With DFT-r2SCAN, we obtain for YFBr2 in Immm a computed band gap of 4.13 eV.

With HISS+SOC, we obtain for the (100) surface of CaRhSiN in P4/nmm (3.9 Å film) a computed band gap of 0.39 eV.

With DFT-r2SCAN, we obtain for the (110) facet of tetragonal Zn₂PAt in I4̄2d, No. 122 (6.3 Å thick layer) a computed band gap of 2.53 eV.

With SG4, we obtain for orthorhombic AlLaCa₂N in Cmmm, No. 65 a computed band gap of 0.00 eV.

With DFT-HSE06, we obtain for the (112̄0) facet of trigonal K₃Cl₂I in P3̄m1, No. 164 (9.2 Å thick layer) a computed band gap of 4.56 eV.

Calculations on the (010) facet of monoclinic TiZrTe₃ in P2₁/m, No. 11 (9.5 Å thick layer) with DFT-r2SCAN yield a computed band gap of 0.00 eV.

Calculations on a (111)-cut slab of Hf₃Si (approximately 7 Å thick, with Ni on the outermost Hf sites) with DFT-r2SCAN yield a computed band gap of 0.00 eV.

With DFT-HSE06, we obtain for the (001) facet of tetragonal Cu₄MgP₂ in P4₂/mnm, No. 136 (5.6 Å thick layer) a computed band gap of 0.00 eV.

Calculations on cubic HgYb in Pm3̄m, No. 221 with optB86b-vdW (remark: 4f levels left out) yield a computed band gap of 0.00 eV.

With r²SCAN+SOC, we obtain for the (112̄0) facet of hexagonal GaPdSc in P6̄m2, No. 187 (13.1 Å thick layer) a computed band gap of 0.00 eV.

With HSEsol, we obtain for the (100) surface of In2PSb in C2 (17.5 Å film) (remark: doubtful: the k-mesh, or the interpolation on it, may be too coarse) a computed band gap of 1.17 eV.

Calculations on monoclinic Sn₂In₂Cu in C2/c, No. 15 with vdW-DF3-opt2 yield a computed band gap of 0.00 eV.